Computed values

compound	method	remark	result
dissociation of adsorbed CH3C(CH2)CH3 into adsorbed CH3C(CH2)CH2 and H on Cu(111)	rev-vdW-DF2	this method missed its lab check	barrier height from the adsorbed reactant to the transition state 1.12 eV; saddle-point energy with respect to the gaseous reactant 0.61 eV
reaction CH2C* → CH2* + C* on Si-terminated HfSi(210) (axes b < c < a)	optB88-vdW//rev-vdW-DF2	the same calculation in rev-vdW-DF2 missed its lab check	barrier height from the adsorbed reactant to the transition state 2.06 eV
reaction SiOH* → OH* + Si* on Mo/Si-terminated tetragonal MoSi2(110)	r²SCAN+rVV10//rev-vdW-DF2	the same calculation in rev-vdW-DF2 missed its lab check; the barrier may be too low, as DFT didn't follow the whole path	barrier height from the adsorbed reactant to the transition state 0.94 eV
CH2NH2(a) → CH2NH(a) + H(a) on NiSi(111)-Ni/Si	optB88-vdW//rev-vdW-DF2	the same calculation in rev-vdW-DF2 missed its lab check	barrier height from the adsorbed reactant to the transition state 0.69 eV